First-principles data

formula; space group; method; result
K2Zn3RuF12; R-3m; r2SCAN shifted to the HSE06 gap; "static index of refraction (electronic only) 1.49; electronic dielectric constant 2.21; refractive index at 589 nm 1.51; Δn (long-wavelength limit) 0.004; Δn(589 nm) 0.009; direct absorption edge (α = 1 μm⁻¹) 2.63 eV"
Cs3BaTc2O8; P-3m1; HSE06; computed E_g 0.00 eV
CaSO4·2H2O; C2/c; r2SCAN+rVV10; "average Bader volume of Ca 11.5 Å^3; average Bader volume of H 1.8 Å^3; average Bader volume of S 3.4 Å^3; average Bader volume of O 16.3 Å^3"
K2CoBr2Cl4; C2/m; r2SCAN+U+rVV10; "reflectance trough wavelength 650 nm; reflectivity at the dip 5 %"
Li2Ag3OsO6; C2/m; r²SCAN; enthalpy of formation -1.06 eV/atom
MnCeH5; No. 63; HSE06; computed smallest direct gap 1.59 eV
Sn2La6SbSe3; No. 12; r2SCAN+rVV10; Fermi-level density of states g(E_F) in the presence of SOC 0.26 per eV per atom
C13H10BF2N3; No. 9; HSE06; computed E_g 2.35 eV